First-principles data

| Crystal | Symmetry | Functional | Remark | Result |
|---|---|---|---|---|
| InSn$_{3}$ | I4/mmm | GGA-PBEsol | - | elastic stiffness c44 17.44 GPa |
| TaPd$_{2}$Cu | I4/mmm | PET-OMAD-S (machine-learned potential) | - | elastic stiffness c44 95.24 GPa; Voigt-Reuss-Hill Poisson ratio ν$_{VRH}$ 0.337 |
| Fe$_{2}$PtNi | R-3m | MACE-MPA-0 (machine-learned potential) | - | elastic stiffness c44 61.66 GPa; Voigt-Reuss-Hill Poisson ratio ν$_{VRH}$ 0.337; longitudinal sound speed in the polycrystalline material 4.955 km s⁻¹; transverse sound velocity v$_{t}$ of the polycrystalline aggregate 2.455 km s⁻¹; elastic Debye temperature θ$_{D}$ 348.3 K |
| Hf$_{3}$AuCu$_{2}$Zn$_{3}$ | P-62m | MACE-MPA-0 (machine-learned potential) | doubtful: it relaxed to a cell whose proportions differ from the given one's by over 8% | elastic stiffness c44 60.52 GPa; Voigt-Reuss-Hill Poisson ratio ν$_{VRH}$ 0.356; longitudinal sound speed in the polycrystalline material 3.891 km s⁻¹; transverse sound velocity v$_{t}$ of the polycrystalline aggregate 1.841 km s⁻¹; elastic Debye temperature θ$_{D}$ 241.0 K |